Vanadium at the germanium position in Ag2GeTe4Zn (I-4) (site fraction 1/4) was studied in AM05, where its total spin magnetic moment of the cell equals 1 μ_B and its largest on-site spin moment equals 1.469 μ_B. A freestanding sheet of SSe7Sn3V (Cm) (1 monolayer) was studied in BEEF-vdW (remark: doubtful), where its workfunction equals 5.84 eV.